[HSE] oxygen-vacancy–sulfur complex near the interface of an amorphous HfO2 film on amorphous In3GaZn2O8, at a depth of 0.1 Å in amorphous HfO2 from interface 1 (remark: one site in one model): total spin magnetic moment (q = +3) = 1 μ_B, shortest bond distance from the S atom, to a neighbouring O, charge state +3 = 1.587 Å, IAO partial charge on S (charge state +3) = 0.37 e, maximum Hirshfeld spin moment on a single atom (S), charge state +3 = 0.57 μ_B
[HSE] a Si dangling bond (backed by three Si) near the interface of La-doped HfO2/SiO2 on Si(001), 0.7 Å into the Si from interface 4, the lower (001) face of Si against SiO2 (remark: one site in one model): total spin magnetic moment (q = -1) = 0.00 μ_B, Si–Si bond length, the shortest bond of the Si atom, in charge state -1 = 2.345 Å, IAO partial charge on Si (charge state -1) = -0.34 e
[HSE] near-interface O vacancy in interface model 3 of SiO2 on Si(001), depth 0.3 Å in Si (interface 1), site coordinated by 2 Si (remark: one site in one model): total spin magnetic moment (q = 0) = 0.00 μ_B, minimum Si–Si distance across the vacancy (q = 0) = 2.61 Å
[HSE] an adatom of Al on free-standing monolayer h-BN (remark: such sites, shapes and spins missed their lab check): M_tot (spin only, q = +1) = 0.0 μ_B, d_min(Al–N) in charge state +1 = 2.56 Å, Bader charge of Al for the defect in charge state +1 = 0.89 e, M_tot (spin only, q = 0) = 1 μ_B, d_min(Al–N) in charge state 0 = 2.85 Å, Bader charge of Al for the defect in charge state 0 = 0.08 e
[HSE] missing O atom with H added, near the boundary of amorphous SiO2 on amorphous InGaZnO4 (model 2), at a depth of 1.3 Å in amorphous InGaZnO4 from interface 2 (remark: one site in one model): total spin magnetic moment (q = +1) = 0.00 μ_B, shortest bond distance from the H atom, to a neighbouring In, charge state +1 = 1.855 Å, IAO partial charge on H (charge state +1) = -0.33 e
[HSE] near-interface carbon interstitial in SiO2/4H-SiC(11-20), in amorphous SiO2, 0.9 Å from interface 1, coordinated by 1 C and 2 Si in charge state +2 and by 1 C and 2 Si in charge state -2 (remark: one site in one model): total spin magnetic moment (q = +1) = 1 μ_B, C–C bond length, the shortest bond of the C atom, in charge state +1 = 1.291 Å, IAO partial charge on C (charge state +1) = -0.46 e, maximum Hirshfeld spin moment on a single atom (C), charge state +1 = 0.32 μ_B
[HSE] (NH)_Se defect in isolated 1L 1T-PtSe2 (remark: such sites, shapes and spins missed their lab check): M_tot (spin only, q = 0) = 0.0 μ_B
[HSE] near-interfacial H_i defect in an a-HfO2/a-In2O3 stack, distance to interface 2 = 6.8 Å, in a-In2O3, CN(O) = 1 at q = +1, CN(In) = 2 at q = -1 (remark: one site in one model): total spin magnetic moment (q = 0) = 1 μ_B, IAO partial charge on H (charge state 0) = 0.07 e, maximum Hirshfeld spin moment on a single atom (H), charge state 0 = 0.44 μ_B
[HSE] oxygen-vacancy–nitrogen complex near the interface of an amorphous Al2O3 film on amorphous InGaZnO4, at a depth of 2.0 Å in amorphous Al2O3 from interface 1 (remark: one site in one model): total spin magnetic moment (q = +1) = 0.00 μ_B, shortest bond distance from the N atom, to a neighbouring O, charge state +1 = 1.489 Å, IAO partial charge on N (charge state +1) = -0.67 e
[HSE] N dangling bond bonded to two Si and one Ga, close to the interface of Si3N4 on polar Al0.25Ga0.75N faces, 1.1 Å into the amorphous Si3N4 from interface 1, the metal face, (0001), of Al0.25Ga0.75N against Si3N4 (remark: one site in one model): total spin magnetic moment (q = -1) = 0.00 μ_B, shortest bond distance from the N atom, to a neighbouring Si, charge state -1 = 1.729 Å, IAO partial charge on N (charge state -1) = -1.08 e
[HSE] Mn_W-V_Se defect pair in a free-standing 2H-WSe2 monolayer (remark: such sites, shapes and spins missed their lab check): M_tot (spin only, q = -2) = 3 μ_B, d_min(Mn–Se) in charge state -2 = 2.44 Å, Bader charge of Mn for the defect in charge state -2 = 1.02 e
[HSE] O vacancy near the interface of orthorhombic Hf0.5Zr0.5O2(100) on amorphous SiO2, in orthorhombic Hf0.5Zr0.5O2, 5.9 Å from interface 1, at a mixed 1Hf/2Zr coordinated site (remark: one site in one model): total spin magnetic moment (q = -1) = 1 μ_B, shortest distance between neighboring atoms across the vacancy, Hf-Zr, charge state -1 = 3.40 Å, maximum Hirshfeld spin moment on a single atom (Zr), charge state -1 = 0.39 μ_B
[HSE] interstitial H near the interface of amorphous Al2O3 on β-Ga2O3(-201), 4.0 Å into the β-Ga2O3 from interface 2, bonded to 1 O at charge +1, bonded to 2 Ga at charge -1 (remark: one site in one model): total spin magnetic moment (q = +1) = 0.00 μ_B, shortest bond distance from the H atom, to a neighbouring O, charge state +1 = 0.963 Å, IAO partial charge on H (charge state +1) = 0.38 e
[HSE] oxygen-vacancy–hydrogen complex near the interface of an amorphous HfO2 film on amorphous InGa3Zn2O8, at a depth of 0.7 Å in amorphous InGa3Zn2O8 from interface 1 (remark: one site in one model; the passivant doesn't stay bonded at the defect): total spin magnetic moment (q = +1) = 0.00 μ_B, shortest bond distance from the H atom, to a neighbouring O, charge state +1 = 0.963 Å, IAO partial charge on H (charge state +1) = 0.39 e
[HSE] oxygen-vacancy–hydrogen complex near the interface of an amorphous HfO2 film on amorphous InGaZnO4, at a depth of 0.0 Å in amorphous HfO2 from interface 1 (remark: one site in one model; the passivant doesn't stay bonded at the defect; its depth differs with its charge): total spin magnetic moment (q = +3) = 0.00 μ_B, shortest bond distance from the H atom, to a neighbouring O, charge state +3 = 0.994 Å, IAO partial charge on H (charge state +3) = 0.36 e
[HSE] O-vacancy defect near the interface between SiO2 and GaN(1-100), 1.4 Å from interface 2 in a-SiO2, coordinated by 2 Si (remark: one site in one model): total spin magnetic moment (q = 0) = 0.00 μ_B, minimum Si–Si distance across the vacancy (q = 0) = 2.48 Å
[HSE] oxygen-vacancy–hydrogen complex near the interface of an amorphous Al2O3 film on amorphous InGa3Zn2O8, at a depth of 2.0 Å in amorphous Al2O3 from interface 1 (remark: one site in one model): total spin magnetic moment (q = +1) = 0.00 μ_B, shortest bond distance from the H atom, to a neighbouring Al, charge state +1 = 1.669 Å, IAO partial charge on H (charge state +1) = -0.25 e
[HSE] Sn_S point defect in suspended monolayer 2H-WS2 (remark: such sites, shapes and spins missed their lab check): M_tot (spin only, q = -1) = 1 μ_B, d_min(Sn–W) in charge state -1 = 2.89 Å, Bader charge of Sn for the defect in charge state -1 = 0.39 e, M_tot (spin only, q = -2) = 0.0 μ_B, d_min(Sn–W) in charge state -2 = 2.85 Å, Bader charge of Sn for the defect in charge state -2 = 0.25 e
[HSE] O-decorated N vacancy close to the interface of Si3N4 on Si(001), distance from interface 1 into the Si: 0.1 Å (remark: one site in one model): total spin magnetic moment (q = -1) = 0.00 μ_B, shortest bond distance from the O atom, to a neighbouring Si, charge state -1 = 1.626 Å, IAO partial charge on O (charge state -1) = -0.92 e
[HSE] missing O atom near the interface of amorphous Al2O3 with amorphous SiO2, z = 0.1 Å into a-SiO2 (z = 0 at interface 2), bonding neighbors: 1 Al, 1 Si (remark: one site in one model): total spin magnetic moment (q = +1) = 1 μ_B, shortest distance between neighboring atoms across the vacancy, Si-Al, charge state +1 = 3.80 Å, maximum Hirshfeld spin moment on a single atom (Si), charge state +1 = 0.67 μ_B
[HSE] Se_Mo point defect in suspended monolayer 2H-MoSe2 (remark: may be a broken-symmetry spin state; such sites, shapes and spins missed their lab check): M_tot (spin only, q = 0) = 0.0 μ_B, M_tot (spin only, q = -2) = 0.0 μ_B
[HSE] near-interface Si dangling bond with three Si neighbours in ZrO2/SiO2/Si(001), 0.6 Å below the upper SiO2/Si(001) interface (interface 1), in the Si (remark: one site in one model): total spin magnetic moment (q = 0) = 1 μ_B, Si–Si bond length, the shortest bond of the Si atom, in charge state 0 = 2.348 Å, IAO partial charge on Si (charge state 0) = -0.04 e, maximum Hirshfeld spin moment on a single atom (Si), charge state 0 = 0.59 μ_B
[HSE] near-interface Si dangling bond (Ge, O and Si back bonds) with extra Cl in HfO2/SiO2/Si0.5Ge0.5(001) (Si0.5Ge0.5 strained to Si), d = 0.6 Å into Si0.5Ge0.5, measured from interface 1 (SiO2 on the upper (001) face of Si0.5Ge0.5) (remark: one site in one model): total spin magnetic moment (q = 0) = 0.00 μ_B, shortest bond distance from the Cl atom, to a neighbouring Si, charge state 0 = 2.074 Å, IAO partial charge on Cl (charge state 0) = -0.28 e
[HSE] an O vacancy near the interface of Si4O5N2 on Si(001), 4.8 Å into the amorphous Si4O5N2 from interface 2, at a site bonded to 2 Si (remark: one site in one model): total spin magnetic moment (q = +1) = 1 μ_B, minimum Si–Si distance across the vacancy (q = +1) = 4.37 Å, maximum Hirshfeld spin moment on a single atom (Si), charge state +1 = 0.61 μ_B
[rev-vdW-DF2 on r2SCAN+rVV10 geometries] one F atom on free-standing monolayer 1H-MoS2 with O in place of one S of the upper face, where it lands from above: total spin magnetic moment = 1 μ_B
[HSE] Ti_Mo point defect in suspended monolayer 2H-MoS2 (remark: the spin is unsure; such sites, shapes and spins missed their lab check): M_tot (spin only, q = +1) = 1 μ_B
[HSE] an O vacancy with added H and F near the interface of amorphous Al2O3 on bixbyite In2O3(001), 0.0 Å into the bixbyite In2O3 from interface 1 (remark: one site in one model): total spin magnetic moment (q = 0) = 0.00 μ_B
[r2SCAN+rVV10] single rhenium adatom on suspended monolayer MoS2 (1H polytype) without defects, at the site of strongest binding (remark: a lower state that displaces an atom of the sheet isn't counted): total magnetic moment = 1 μ_B
[HSE] V_Si near the interface of a pseudomorphic Si0.75Ge0.25 epilayer on Si(001), 3.4 Å into the Si0.75Ge0.25 from interface 1, site bonded to 4 Si (remark: one site in one model): total spin magnetic moment (q = -2) = 0.00 μ_B, minimum Si–Si distance across the vacancy (q = -2) = 2.51 Å
[HSE] near-interfacial O_i defect in an a-Al2O3/a-InGaZn4O7 stack, in amorphous Al2O3, 1.4 Å from interface 2, coordinated by 2 Al and 1 In in charge state +1 and by 2 Al and 1 In in charge state -2 (remark: one site in one model; the defect moves or rebonds away from this site): total spin magnetic moment (q = 0) = 0.00 μ_B, shortest bond distance from the O atom, to a neighbouring Al, charge state 0 = 1.753 Å, IAO partial charge on O (charge state 0) = -0.89 e
[HSE] P on S's site in free-standing monolayer SnS (puckered) (remark: such sites, shapes and spins missed their lab check): M_tot (spin only, q = 0) = 1 μ_B, d_min(P–Sn) in charge state 0 = 2.58 Å, Bader charge of P for the defect in charge state 0 = -0.94 e, M_tot (spin only, q = -1) = 0.0 μ_B, d_min(P–Sn) in charge state -1 = 2.57 Å, Bader charge of P for the defect in charge state -1 = -1.12 e
[RPBE-D3(0) on r2SCAN+rVV10 geometries] single bromine atom on a suspended graphene membrane with one six-membered ring removed and the 6 pore-rim atoms replaced by nitrogen, at the saddle point for passage through the sheet (remark: the spin state depends on the k-mesh): total spin magnetic moment = 1.97 μ_B